{"formula": "orthorhombic K2CuNbSe4", "sg": "Fddd, orthorhombic", "case": "temperature: 300, mass of: K, mass: 85.5", "xc": "Boltzmann equation in r²SCAN, with K's mass set to 85.5", "mean lattice thermal conductivity at 300 K by the Boltzmann equation in r2SCAN, with one element's mass changed [W/(m K)]": 0.45, "lattice thermal conductivity in its best direction at 300 K by the Boltzmann equation in r2SCAN, with one element's mass changed [W/(m K)]": 0.82, "lattice thermal conductivity in its worst direction at 300 K by the Boltzmann equation in r2SCAN, with one element's mass changed [W/(m K)]": 0.23, "ratio of the best direction's lattice thermal conductivity to the worst's at 300 K by the Boltzmann equation in r2SCAN, with one element's mass changed": 3.62, "mean lattice thermal conductivity with one isotope of each element at 300 K by the Boltzmann equation in r2SCAN, with one element's mass changed [W/(m K)]": 0.45, "mean width of the phonons, as a share of their frequency, at 300 K by the Boltzmann equation in r2SCAN, with one element's mass changed [%]": 7.13}
{"formula": "orthorhombic Cs2Pt3Se4", "sg": "Fmmm, orthorhombic", "case": "temperature: 300, mass of: Cs, mass: 204.0", "xc": "Boltzmann equation in r²SCAN, with Cs's mass set to 204", "mean lattice thermal conductivity at 300 K by the Boltzmann equation in r2SCAN, with one element's mass changed [W/(m K)]": 1.74, "lattice thermal conductivity in its best direction at 300 K by the Boltzmann equation in r2SCAN, with one element's mass changed [W/(m K)]": 2.59, "lattice thermal conductivity in its worst direction at 300 K by the Boltzmann equation in r2SCAN, with one element's mass changed [W/(m K)]": 0.27, "ratio of the best direction's lattice thermal conductivity to the worst's at 300 K by the Boltzmann equation in r2SCAN, with one element's mass changed": 9.56, "mean lattice thermal conductivity with one isotope of each element at 300 K by the Boltzmann equation in r2SCAN, with one element's mass changed [W/(m K)]": 1.76, "mean width of the phonons, as a share of their frequency, at 300 K by the Boltzmann equation in r2SCAN, with one element's mass changed [%]": 1.45}
{"formula": "wurtzite-derived magnesium germanium nitride", "case": "temperature: 300, grain: 20, mass of: Mg, mass: 65.4", "xc": "Boltzmann equation in r²SCAN, with Mg's mass set to 65.4", "mean lattice thermal conductivity at 300 K by the Boltzmann equation in r2SCAN, with one element's mass changed [W/(m K)]": 56.04, "lattice thermal conductivity in its best direction at 300 K by the Boltzmann equation in r2SCAN, with one element's mass changed [W/(m K)]": 57.78, "lattice thermal conductivity in its worst direction at 300 K by the Boltzmann equation in r2SCAN, with one element's mass changed [W/(m K)]": 54.24, "ratio of the best direction's lattice thermal conductivity to the worst's at 300 K by the Boltzmann equation in r2SCAN, with one element's mass changed": 1.07, "mean lattice thermal conductivity with one isotope of each element at 300 K by the Boltzmann equation in r2SCAN, with one element's mass changed [W/(m K)]": 62.60, "mean width of the phonons, as a share of their frequency, at 300 K by the Boltzmann equation in r2SCAN, with one element's mass changed [%]": 0.54}
{"formula": "monoclinic ordered Y2Se0.5S2.5", "sg": "C2/m, monoclinic", "case": "temperature: 300, mass of: Y, mass: 45.0", "xc": "Boltzmann equation in r²SCAN, with Y's mass set to 45", "mean lattice thermal conductivity at 300 K by the Boltzmann equation in r2SCAN, with one element's mass changed [W/(m K)]": 4.95, "lattice thermal conductivity in its best direction at 300 K by the Boltzmann equation in r2SCAN, with one element's mass changed [W/(m K)]": 8.41, "lattice thermal conductivity in its worst direction at 300 K by the Boltzmann equation in r2SCAN, with one element's mass changed [W/(m K)]": 2.05, "ratio of the best direction's lattice thermal conductivity to the worst's at 300 K by the Boltzmann equation in r2SCAN, with one element's mass changed": 4.11, "mean lattice thermal conductivity with one isotope of each element at 300 K by the Boltzmann equation in r2SCAN, with one element's mass changed [W/(m K)]": 5.00, "mean width of the phonons, as a share of their frequency, at 300 K by the Boltzmann equation in r2SCAN, with one element's mass changed [%]": 1.27}